Simulation summary

At the level of a mean-field microkinetic model on RPBE//rev-vdW-DF2 (worse than guessing on published processes), Rh thermal ALD on Rh(100) (precursor: RhCp(1,3-butadiene), first reactant: O<sub>2</sub>, second reactant: H<sub>2</sub>) (doses: 10 Pa for 2 s then 100 Pa for 10 s then 100 Pa for 10 s, with 5 s purges) (remark: this model missed its lab check; the precursor already loosens a ligand as it lands; the model has no sink for the precursor's carbon, so any that stays limits growth; saturation is unsure, as dense layers rebuild the surface; no growth of Rh; that may be false, as this functional puts deposition too far uphill) shows a net Rh atom uptake per ALD cycle at 100 °C of 0.041 atoms/nm².